Simulation summary

crystal; symmetry; theory; remark; energy of formation [eV/atom]
UAgGa; P6_3/mmc, no. 194; DFT (PBEsol); -; 0.01
RbCoF3; P4/mmm, no. 123; r2SCAN meta-GGA; -; -2.54
Ti2CoAl4; Cm, no. 8; r2SCAN meta-GGA; -; -0.29
LaYO3; R3, no. 146; HSE06 hybrid DFT; -; -3.64
Pd3InSnBi; R3; r2SCAN meta-GGA; -; -0.30
Cu3Sn2Sb; P4/mmm; DFT-LDA; doubtful: it includes the strain energy of another functional's geometry; 0.27
V3Si4Ge2; C2, no. 5; DFT (PBEsol); -; -0.45
TlBiS; C2/m, no. 12; DFT-LDA; doubtful: it includes the strain energy of another functional's geometry; -0.16